Computed values

Formula & Space group & Case & experiment & Functional & Remark & Result \\
\hline
VInO3 & P63/mmc & on the lattice of VGaO3 & - & DFT (LDA) & - & density of states within about 0.2 eV of the Fermi level 0.823 states/eV per atom; spin polarisation near the Fermi level 99.16 %; largest spin moment on one atom 1.544 μB \\
Co2Pd6Ni & Fmmm, no. 69 & - & - & GAM & - & magnetic moment 0.8 μB/atom \\
TaTiNbMo3 & P2/m, no. 10 & - & - & PET-MAD-S 1.6 (machine-learned potential) & - & formation energy -0.1 eV/atom \\
LiCuZnHfS4 & P222 & -2% uniaxial strain along [010] & - & DFT-HSE06 & - & calculated band gap 2.5 eV \\
ordered Hg0.6Zn0.4S & R3m, no. 160 & - & - & MACE-MPA-0+D3(BJ) (machine-learned potential) & - & bulk modulus 61 GPa \\
AlB2-type TaB2 & P6/mmm & +3.6% uniaxial strain along [11-20] & - & optB88-vdW & - & density of states within about 0.2 eV of the Fermi level 0.345 states/eV per atom; mean Fermi velocity 8.353 10⁵ m/s; energy relative to the unstrained cell 16.23 meV/atom; uniaxial stress, positive in tension 14.53 GPa \\
Ga3NAs2 & I-4m2, no. 119 & - & - & PBEsol+D3 & - & volume 18 Å³/atom \\
EuAgTeF & P4/nmm, no. 129 & - & - & DFT-PBEsol & - & magnetic moment 1.7 μB/atom \\
Sc2GeTe & P3m1, no. 156 & P3m1 order with 38% unlike pairs & - & DFT-PBEsol & - & density of states within about 0.4 eV of the Fermi level 0.451 states/eV per atom; energy relative to the P63/mmc order 125.4 meV/atom \\
ordered W0.25Mo0.75S1.5Se0.5 & Imm2, no. 44 & - & - & r2SCAN+D3(BJ) & - & volume 19 Å³/atom \\
C6H6N4O2 & P-1, no. 2 & -1.5% biaxial strain in the (001) plane & - & rVV10 & doubtful & electron effective mass 2.43 m_e \\
C12H14MnN4O14 & P-1, no. 2 & at 1.5 GPa & - & r2SCAN+rVV10 & - & largest spin moment on one atom 3.959 μB \\
MgAg2GeSe4 & I-42m, no. 121 & - & - & DFT-HSE06 & - & calculated smallest direct gap 1.222 eV \\
Zr3As & I-4, no. 82 & - & - & DFT-r2SCAN & - & volume 21 Å³/atom \\
RePtS3Se & P3m1, no. 156 & on the lattice of TaPtS3Se & - & DFT-HSE06 & - & density of states within about 0.2 eV of the Fermi level 0.193 states/eV per atom; spin polarisation near the Fermi level 86.36 %; largest spin moment on one atom 0.601 μB \\
Cu2InAlO4 & P2/m & at 3 GPa & - & DFT-PBEsol & - & lowest optical phonon at the zone centre (negative if imaginary) 54.00 cm⁻¹ \\
MgCo6GaC2 & Fm-3m, no. 225 & +3% uniaxial strain along [111], other dimensions held & - & DFT-r2SCAN & - & magnetic moment 0.6 μB/atom \\
TiPtAl2 & P4/mmm, no. 123 & on the lattice of TiNiAl2 & - & r2SCAN+rVV10 & - & calculated band gap 0.0 eV \\
ordered Sn0.5Ge0.5S0.5Se0.5 & P21/m, no. 11 & +2% biaxial strain in the (001) plane & - & r2SCAN+rVV10 & - & lattice constant a 4.533 Å; lattice constant b 3.976 Å; lattice constant c 11.09 Å; density 5.025 g/cm³; mean distance to the nearest neighbour 2.527 Å; shortest distance from Ge to its first shell of neighbours 2.424 Å \\
LaSrO2Br & I4mm, no. 107 & - & - & DFT-PBEsol & - & electron effective mass 0.44 m_e \\
MnRu2Co & I4/mmm, no. 139 & - & - & DFT-PBEsol & not the ground state & density of states within about 0.2 eV of the Fermi level 1.208 states/eV per atom; mean Fermi velocity 3.943 10⁵ m/s; spin polarisation near the Fermi level 2.74 %; shear modulus (Hill average) 173.7 GPa; Young's modulus (Hill average) 433.1 GPa; elastic constant C11 458.4 GPa \\
Ba2PbTe3 & P-3m1 & -1% biaxial strain in the (0001) plane & - & DFT-HSE06 & - & calculated band gap 2.4 eV \\
Ti3Pb & Pm-3m, no. 221 & - & - & r2SCAN+rVV10 & - & volume 18 Å³/atom \\
ordered Sn0.5Ge0.5O2 & I-4, no. 82 & - & - & vdW-DF2 & - & elastic constant C33 24.55 GPa; elastic constant C44 10.12 GPa; Poisson's ratio (Hill average) 0.318; longitudinal speed of sound in a polycrystal 2.947 km/s; transverse speed of sound in a polycrystal 1.521 km/s; elastic Debye temperature 187.6 K \\
Mg4RhPd2Ag & R-3m & +3% biaxial strain in the (11-20) plane & - & HSE03 & - & calculated band gap 0.0 eV \\
NiAg2Mn2O6 & R3, no. 146 & at 2 GPa & - & DFT-PBEsol & doubtful & hole mass (harmonic mean over directions) 3.639 m_e \\
La3Ga & P4/mmm, no. 123 & - & La3Ga (phase not stated): band gap 0 eV (a metal, no gap) & DFT-HSE06 & doubtful: it relaxed to a cell whose proportions differ from the given one's by over 8% & calculated band gap 0.0 eV \\
ordered Na0.5Li0.5VS2 & P-3m1, no. 164 & - & - & r2SCAN+D3(BJ) & - & volume 15 Å³/atom \\
KIrS2 & R-3m, no. 166 & - & - & DFT-PBEsol & - & hole mass (harmonic mean over directions) 0.850 m_e; shear modulus (Hill average) 43.62 GPa; Young's modulus (Hill average) 110.1 GPa; elastic constant C11 188.1 GPa; elastic constant C12 55.72 GPa \\
Ba2CoZnO2S2 & P3m1, no. 156 & - & - & DFT-PBEsol & doubtful: the gap is so narrow that the bands may be inverted & electron effective mass 5.82 m_e \\
BaSBr & Immm & - & - & DFT-PBEsol & - & electron effective mass 0.86 m_e \\
In3VO7 & R3m, no. 160 & +1% biaxial strain in the (0001) plane & - & rVV10 & - & calculated band gap 2.4 eV \\